DFT results

alpha-Si3N4 in P31c, -1.2% biaxial strain in the (0001) plane
functional: PBEsol
lowest Γ-point phonon frequency excluding acoustic modes (imaginary reported as negative): 189.0 cm^-1
ε∞ (isotropic average): 4.315
lab value: unstrained Si3N4 (phase not stated): electronic permittivity 4

ZnTeO4 in F-43m
functional: MACE-MPA-0+D3(BJ) (machine-learned potential)
lowest Γ-point phonon frequency excluding acoustic modes (imaginary reported as negative): -99.17 cm^-1

CdHg3S2Se2 in P3m1
functional: PET-OMAD-S (machine-learned potential)
lowest Γ-point phonon frequency excluding acoustic modes (imaginary reported as negative): 19.48 cm^-1

CsCdF2I in Pmmm
functional: PBE+D3(BJ)
remark: doubtful
lowest Γ-point phonon frequency excluding acoustic modes (imaginary reported as negative): -45.72 cm^-1